formula	space group	system	functional	remark	computed VBM–CBM gap [eV]
CuAsS	#60	-	DFT-PBEsol	doubtful: the gap is so narrow that the bands may be crossed or inverted	0.07
K<sub>6</sub>Na<sub>6</sub>BiSb<sub>3</sub>	#8	-	r2SCAN0	-	1.52
SnTe<sub>3</sub>	#63	-	rVV10	doubtful: it relaxed to a cell whose proportions differ from the given one's by over 8%	0.00
CsTl<sub>2</sub>TaSe<sub>4</sub>	#121	-	DFT-HSE06	-	3.00
Ba<sub>2</sub>CuInO<sub>3</sub>S	#129	+1.5% shear strain between [110] and [001]	MN15	doubtful: the cells may differ in a second way, such as a distortion that only some of them made, so their differences needn't come from the stated change	3.38
AgGeSeF	#129	-	DFT-HSE06	-	1.67
ordered In$_{0.2}$Ga$_{0.2}$Al$_{0.6}$Sb	R3m	R3m chemical order, 21% hetero-pairs	DFT-r2SCAN	-	0.44
YRu3Si2	P6/mmm	+1% biaxial strain in the (10-10) plane	DFT-PBEsol	-	0.00